Relaxed structures from a DFT study of F on N's site next to In on Ga's site in GaN (P63mc)

They can include metastable forms, forms that only their symmetry keeps from distorting, and reference structures, such as a clean host or a free molecule. Many lattices were held, and may come from another functional. Learned potentials proposed many of the starting structures, and made any amorphous part.

A supercell with the defect (1 F, 35 Ga, 1 In and 35 N atoms, charge +2), relaxed in r2SCAN:
72
Lattice="-7.9599 2.7574 5.1846 7.9599 -2.7574 5.1846 4.7759 8.2721 5.1846" pbc="T T T"
N 0 1.831 1.949
Ga -1.592 0.938 2.584
Ga 1.591 0.932 2.581
N 6.367 -1.836 4.542
N -1.594 0.943 4.539
N 1.589 0.926 4.533
N 4.76 0.916 4.534
N -3.189 3.702 4.542
N 0.017 3.651 4.535
N 3.173 3.675 4.569
Ga 4.802 -0.91 5.185
Ga 0.006 1.84 5.197
Ga 6.35 1.816 5.186
Ga -3.198 1.88 5.186
Ga 3.196 1.852 5.184
Ga -1.557 4.553 5.18
Ga 1.581 4.596 5.184
Ga 4.774 4.571 5.162
Ga 3.174 7.369 5.165
N 4.773 -0.918 7.133
N -3.183 1.845 7.133
N -0.001 1.84 7.138
N 3.177 1.821 7.124
N 6.364 1.82 7.127
N -4.781 4.605 7.132
N -1.599 4.605 7.129
N 1.572 4.603 7.125
N 7.982 4.602 7.124
N 0.003 7.352 7.144
N 3.171 7.364 7.143
N 6.391 7.359 7.141
N 4.776 4.576 7.167
Ga 4.78 6.442 7.467
Ga 3.139 3.657 7.734
Ga 6.411 3.651 7.734
Ga -1.59 0.949 7.787
Ga 1.585 0.939 7.788
Ga 4.772 0.923 7.774
Ga 7.954 0.91 7.772
Ga -3.188 3.687 7.77
Ga -0.012 3.681 7.776
Ga 9.548 3.662 7.789
Ga -4.809 6.426 7.816
Ga -1.565 6.42 7.817
Ga 1.588 6.423 7.77
Ga 7.979 6.428 7.77
Ga 0.02 9.181 7.788
N 1.573 0.904 9.727
N 3.038 3.621 9.665
N 6.514 3.615 9.666
N -0.033 3.669 9.722
N 9.58 3.673 9.727
N 1.596 6.423 9.725
N 7.963 6.419 9.726
F 4.775 6.591 9.687
N 0.015 9.191 9.729
N -1.585 6.42 9.756
N -3.176 9.196 9.778
Ga -1.565 10.115 10.349
Ga -0.005 1.839 10.369
Ga 3.148 1.807 10.367
In 4.776 4.439 10.408
Ga 1.53 4.582 10.379
Ga 8.011 4.583 10.383
Ga -0.018 7.357 10.37
Ga 2.966 7.494 10.455
Ga 6.588 7.484 10.454
N 1.586 4.594 12.323
N 6.366 7.349 12.331
N 3.193 7.357 12.331
N 4.774 4.612 12.475
Ga 4.779 6.456 13.01

A supercell with the defect (1 F, 35 Ga, 1 In and 35 N atoms, charge +2), relaxed in HSE06:
72
Lattice="-7.9599 2.7574 5.1846 7.9599 -2.7574 5.1846 4.7759 8.2721 5.1846" pbc="T T T"
N 0 1.83 1.951
Ga -1.591 0.937 2.584
Ga 1.591 0.931 2.581
N 6.368 -1.835 4.542
N -1.595 0.941 4.541
N 1.591 0.924 4.536
N 4.762 0.917 4.536
N 0.018 3.65 4.536
N -3.189 3.702 4.542
N 3.172 3.676 4.569
Ga 4.805 -0.909 5.185
Ga 0.007 1.839 5.197
Ga 6.352 1.817 5.186
Ga -3.198 1.882 5.186
Ga 3.198 1.854 5.183
Ga -1.555 4.552 5.179
Ga 1.581 4.596 5.185
Ga 4.774 4.569 5.158
Ga 3.172 7.37 5.161
N 4.774 -0.918 7.134
N -3.184 1.845 7.134
N -0.001 1.84 7.138
N 3.177 1.823 7.124
N 6.365 1.821 7.129
N -4.781 4.605 7.133
N -1.599 4.605 7.129
N 1.573 4.603 7.127
N 7.98 4.603 7.126
N 0.003 7.352 7.145
N 3.172 7.363 7.141
N 6.389 7.358 7.139
N 4.776 4.578 7.164
Ga 4.779 6.441 7.449
Ga 3.14 3.658 7.735
Ga 6.41 3.652 7.735
Ga 1.585 0.94 7.788
Ga 4.773 0.924 7.773
Ga 7.954 0.91 7.772
Ga -1.59 0.95 7.787
Ga -3.188 3.687 7.77
Ga -0.011 3.681 7.776
Ga 9.546 3.661 7.789
Ga -4.81 6.426 7.816
Ga -1.564 6.42 7.817
Ga 1.589 6.423 7.77
Ga 7.978 6.429 7.77
Ga 0.021 9.18 7.788
N 1.573 0.904 9.726
N 3.041 3.622 9.667
N 6.511 3.617 9.668
N -0.032 3.67 9.723
N 9.578 3.673 9.727
N 1.594 6.426 9.727
N 7.964 6.422 9.728
F 4.776 6.578 9.697
N 0.014 9.192 9.73
N -1.585 6.42 9.755
N -3.177 9.196 9.778
Ga -1.565 10.117 10.345
Ga -0.005 1.84 10.369
Ga 3.147 1.807 10.366
In 4.776 4.426 10.413
Ga 1.532 4.583 10.378
Ga 8.009 4.583 10.382
Ga -0.021 7.357 10.37
Ga 2.958 7.498 10.458
Ga 6.596 7.488 10.458
N 1.586 4.594 12.324
N 3.191 7.358 12.332
N 6.367 7.35 12.332
N 4.774 4.612 12.474
Ga 4.778 6.456 13.007

A supercell with the defect (1 F, 35 Ga, 1 In and 35 N atoms, charge +2), relaxed in PBEsol:
72
Lattice="-7.9599 2.7574 5.1846 7.9599 -2.7574 5.1846 4.7759 8.2721 5.1846" pbc="T T T"
N 0 1.831 1.95
Ga -1.591 0.937 2.584
Ga 1.591 0.932 2.581
N 6.367 -1.835 4.542
N -1.595 0.943 4.539
N 1.589 0.927 4.533
N 4.761 0.916 4.534
N -3.189 3.701 4.542
N 0.017 3.65 4.535
N 3.172 3.675 4.568
Ga 4.803 -0.909 5.186
Ga 0.006 1.839 5.198
Ga 6.351 1.817 5.186
Ga -3.199 1.88 5.187
Ga 3.197 1.852 5.184
Ga -1.558 4.551 5.181
Ga 1.58 4.595 5.185
Ga 4.774 4.57 5.159
Ga 3.173 7.369 5.163
N 4.774 -0.918 7.134
N -3.184 1.846 7.133
N 0 1.84 7.138
N 3.178 1.822 7.124
N 6.364 1.82 7.128
N -4.78 4.605 7.133
N -1.599 4.604 7.129
N 1.572 4.603 7.126
N 7.981 4.603 7.125
N 0.003 7.352 7.144
N 3.17 7.364 7.141
N 6.391 7.359 7.139
N 4.776 4.575 7.164
Ga 4.78 6.442 7.46
Ga 3.14 3.658 7.733
Ga 6.41 3.651 7.734
Ga 1.586 0.94 7.789
Ga 4.773 0.923 7.774
Ga 7.954 0.91 7.773
Ga -1.59 0.95 7.787
Ga -3.187 3.687 7.771
Ga -0.011 3.681 7.777
Ga 9.546 3.662 7.789
Ga -4.81 6.426 7.816
Ga -1.563 6.42 7.816
Ga 1.589 6.423 7.77
Ga 7.979 6.429 7.77
Ga 0.021 9.18 7.788
N 1.574 0.905 9.727
N 3.036 3.62 9.664
N 6.515 3.614 9.665
N -0.033 3.669 9.722
N 9.579 3.672 9.727
N 1.593 6.423 9.724
N 7.966 6.42 9.726
F 4.776 6.59 9.686
N 0.014 9.191 9.729
N -1.585 6.42 9.755
N -3.176 9.196 9.775
Ga -1.565 10.116 10.347
Ga -0.005 1.839 10.37
Ga 3.149 1.806 10.368
In 4.775 4.433 10.41
Ga 1.53 4.583 10.38
Ga 8.011 4.583 10.384
Ga -0.02 7.357 10.371
Ga 2.96 7.496 10.457
Ga 6.594 7.486 10.457
N 1.586 4.594 12.324
N 3.191 7.358 12.333
N 6.368 7.351 12.333
N 4.775 4.611 12.478
Ga 4.779 6.458 13.006

A supercell with the defect (1 F, 35 Ga, 1 In and 35 N atoms, charge +2), relaxed in RPBE:
72
Lattice="-7.9599 2.7574 5.1846 7.9599 -2.7574 5.1846 4.7759 8.2721 5.1846" pbc="T T T"
N 0 1.831 1.949
Ga -1.592 0.938 2.584
Ga 1.591 0.933 2.58
N 6.367 -1.836 4.542
N -1.593 0.945 4.538
N 1.587 0.926 4.532
N 4.759 0.915 4.533
N 0.017 3.65 4.534
N -3.189 3.704 4.541
N 3.172 3.676 4.57
Ga 4.802 -0.91 5.185
Ga 0.006 1.839 5.199
Ga 6.349 1.815 5.186
Ga -3.197 1.882 5.186
Ga 3.195 1.852 5.182
Ga -1.557 4.553 5.18
Ga 1.579 4.596 5.184
Ga 4.774 4.569 5.163
Ga 3.174 7.37 5.167
N 4.772 -0.918 7.133
N -3.183 1.845 7.133
N 0 1.84 7.139
N 3.177 1.821 7.123
N 6.364 1.82 7.127
N -4.78 4.606 7.132
N -1.6 4.605 7.128
N 1.571 4.603 7.125
N 7.983 4.603 7.124
N 0.002 7.352 7.145
N 3.169 7.365 7.145
N 6.393 7.359 7.143
N 4.777 4.574 7.17
Ga 4.781 6.442 7.462
Ga 3.139 3.657 7.732
Ga 6.412 3.651 7.732
Ga -1.59 0.949 7.787
Ga 1.585 0.939 7.789
Ga 4.772 0.924 7.774
Ga 7.953 0.91 7.772
Ga -3.188 3.687 7.769
Ga -0.012 3.681 7.776
Ga 9.548 3.662 7.79
Ga -4.809 6.426 7.815
Ga -1.564 6.42 7.816
Ga 1.589 6.422 7.77
Ga 7.98 6.427 7.77
Ga 0.02 9.181 7.789
N 1.573 0.904 9.727
N 3.034 3.622 9.663
N 6.517 3.615 9.664
N -0.034 3.669 9.722
N 9.581 3.673 9.727
N 1.595 6.421 9.723
N 7.964 6.417 9.725
F 4.775 6.595 9.68
N 0.016 9.191 9.729
N -1.585 6.419 9.756
N -3.175 9.196 9.781
Ga -0.005 1.839 10.369
Ga 3.148 1.808 10.367
In 4.776 4.438 10.407
Ga 1.529 4.583 10.382
Ga 8.012 4.583 10.386
Ga -0.018 7.356 10.369
Ga -1.563 10.115 10.35
Ga 2.96 7.497 10.457
Ga 6.594 7.486 10.457
N 1.586 4.594 12.324
N 6.365 7.349 12.333
N 3.194 7.356 12.333
N 4.775 4.614 12.477
Ga 4.779 6.458 13.011
